Calculations on Mg1 O4 Zn3 [I$\bar{4}$2m, tetragonal] (biaxially strained by +3% in the (100) plane, cell otherwise fixed) with DFT-PBE yield an energy difference ΔE with respect to the unstrained lattice of 17.06 meV atom⁻¹ and a mean in-plane stress (negative in compression) of 6.993 GPa.
With GFN1-xTB (tight binding), we obtain for rock-salt InN [Fm$\bar{3}$m, cubic] a shear modulus (VRH average) of 71.75 GPa, a polycrystalline Young's modulus (Hill) of 180.5 GPa, an E − E$_{WZ}$ of 124.7 meV atom⁻¹, a Poisson's ratio from the Hill-averaged bulk and shear moduli of 0.258, an aggregate compressional wave velocity V$_{P}$ of 5.431 km s⁻¹ and a transverse sound velocity v$_{t}$ of the polycrystalline aggregate of 3.103 km s⁻¹.
Calculations on Hf1 O8 Si1 Zr2 [I$\bar{4}$, tetragonal] (pressurized to 10 GPa) with HSE06@PBE yield a computed VBM–CBM gap of 6.21 eV.
With PET-OMat-S (machine-learned potential), we obtain for a sheet of PbSe (remark: without LO-TO splitting) a highest-frequency Γ mode without LO–TO splitting of 164 cm-1.
Calculations on Ba1 Cs1 I3 [Pm$\bar{3}$m, cubic] with AM05 (remark: without LO-TO splitting) yield a highest-frequency Γ mode without LO–TO splitting of 134 cm-1.
With PBE+D3(BJ), we obtain for HAlO2 [Pmn21] a computed direct band gap of 5.700 eV.
Calculations on Fe1 Ni1 O2 [C2/m, monoclinic] (biaxially strained by +2% in the (100) plane, cell otherwise fixed) with DFT-PBE yield a net magnetization of 0.00 μB/atom.
Calculations on Al1 Ga2 N3 [P3m1, trigonal] with DFT-PBEsol yield a hole effective mass m$_{h}$* harmonically averaged over directions of 0.603 m_0.